Calculated properties

r2SCAN on HSE06 geometries predicts that the Ag–Mg complex (AgZn–MgZn) in OZn (charge 0, spin 1/2, about C1 symmetry, nucleus: Zn with 4 O at 1.96 to 1.99 Å, 3.06 Å from the atom with the most spin) (remark: the isotropic part lacks core polarization) has an isotropic part of the zinc-67 hyperfine coupling of -6.33 MHz and an axial hyperfine parameter b(⁶⁷Zn) (where A∥ = a + 2b) of 0.92 MHz.

DD-PBE0 on HSE06 geometries predicts that Ti on Ga's site next to Zn on Ga's site in β-Ga2O3 (C2/m) (charge +1, spin 1/2, on the Ga site with 4 O at a mean 1.84 Å and the Ga site with 6 O at a mean 2.00 Å, about C1 symmetry, nucleus: Zn with 4 O at 1.90 to 1.99 Å, part of the defect, 1.99 Å from the atom with the most spin) (remark: the isotropic part lacks core polarization) has an isotropic part of the zinc-67 hyperfine coupling of -10.5 MHz and an axial hyperfine parameter b(⁶⁷Zn) (where A∥ = a + 2b) of -1.13 MHz.

PBEsol on HSE06 geometries predicts that the Zn–vacancy complex (ZnSn–VO) in rutile O2Sn (P42/mnm) (charge +1, spin 1/2, about Cs symmetry, nucleus: Zn with 4 O at 1.93 to 2.07 Å, part of the defect, 2.3 Å from the atom with the most spin) (remark: the isotropic part lacks core polarization) has an isotropic part of the zinc-67 hyperfine coupling of -6.74 MHz and an axial hyperfine parameter b(⁶⁷Zn) (where A∥ = a + 2b) of 0.14 MHz.